Computed values

crystal  space group  system  method  remark  result  experiment
SrCu<sub>2</sub>O<sub>2</sub>  I4<sub>1</sub>/amd  (001)-plane biaxial strain: -1%  r²SCAN  -  hole mass (harmonic mean over directions) 0.760 m_e; energy relative to the unstrained cell 1.159 meV/atom; mean in-plane stress, positive in tension -1.051 GPa  -
K<sub>5</sub>CuP<sub>2</sub>  R-3m  -  PBEsol  doubtful  hole mass (harmonic mean over directions) 2.193 m_e  -
LaY<sub>2</sub>Lu<sub>3</sub>O<sub>9</sub>  Cm  -  mBJ  doubtful  hole mass (harmonic mean over directions) 3.140 m_e  -
Ba<sub>2</sub>CePuO<sub>6</sub>  Fm-3m  -  HSE06  -  hole mass (harmonic mean over directions) 2.244 m_e; largest spin moment on one atom 4.099 μB  -
Sr<sub>2</sub>SiGeH<sub>12</sub>  R-3m  (0001)-plane biaxial strain: +2.4%  GLLB-SC  -  hole mass (harmonic mean over directions) 1.077 m_e  -
ZnAs<sub>2</sub>F<sub>12</sub>  P-1  pressure: 6 GPa  optB88-vdW  doubtful  hole mass (harmonic mean over directions) 3.849 m_e  -
AgCa<sub>2</sub>GaTe<sub>4</sub>  I-42m  -  PBEsol  -  hole mass (harmonic mean over directions) 1.539 m_e  -
C<sub>4</sub>H<sub>5</sub>N<sub>3</sub>O<sub>5</sub>  P-1  pressure: 3 GPa  r²SCAN  -  hole mass (harmonic mean over directions) 2.831 m_e  -
AgAlGeO<sub>4</sub>  I-4  (001)-plane biaxial strain: +2.4%  r²SCAN  doubtful  hole mass (harmonic mean over directions) 5.360 m_e  -
ZrTi<sub>2</sub>GeO<sub>8</sub>  Cm  pressure: 2.5 GPa  r²SCAN  doubtful  hole mass (harmonic mean over directions) 4.855 m_e  -
Pt5PdS12  C2/m  +0.8% uniaxial strain along [100]  r2SCAN+D3(BJ)  doubtful  hole mass (harmonic mean over directions) 1.676 m_e  -
PbI<sub>2</sub>  -  2D sheet, isotropic in-plane strain of -0.5%  rSCAN  -  hole mass (harmonic mean over directions) 1.222 m_e; energy relative to the unstrained cell 0.195 meV/atom; mean in-plane stress, positive in tension -0.100 N/m  -
Sr<sub>4</sub>BiBr<sub>5</sub>  C2/m  -  GLLB-SC  -  hole mass (harmonic mean over directions) 0.622 m_e  -
beta-SnSe  -  -  r²SCAN  -  hole mass (harmonic mean over directions) 0.102 m_e  SnSe (orthorhombic, Pnma): hole mass 0.15 m_e (density-of-states)
C<sub>5</sub>H<sub>5</sub>NSe<sub>3</sub>  P-1  -  HLE17  -  hole mass (harmonic mean over directions) 2.926 m_e  -
C<sub>9</sub>F<sub>5</sub>N  P-1  -  rVV10  -  hole mass (harmonic mean over directions) 6.678 m_e; shear modulus (Hill average) 3.53 GPa; Young's modulus (Hill average) 9.55 GPa; Poisson's ratio (Hill average) 0.354  -